Calculated properties

PET-OMat-S (machine-learned potential) run on Hg3ZnNa4As4 (I-42m, No. 121) finished: ω_max(Γ) of the simulation cell = 168.8 1/cm, enthalpy of mixing ΔH_mix from the P4/nmm end members NaZnAs and NaHgAs = 9.051 meV atom⁻¹
PBEsol run on Mg2AsI (R3m, No. 160), (11-20) face, slab thickness = 8.8 Å finished: ionization potential (IP) = 5.1 eV
PBE run on NbScC2 (R-3m, No. 166), (11-20) face, slab thickness = 4.8 Å finished: DOS at the Fermi level = 0.536 states/eV per atom
r2SCAN run on InAlNa2Si4O12 (C2, No. 5) (remark: doubtful: it includes the strain energy of another functional's geometry) finished: enthalpy of mixing ΔH_mix from the C2/c end members NaInSi2O6 and NaAlSi2O6 = 10.70 meV atom⁻¹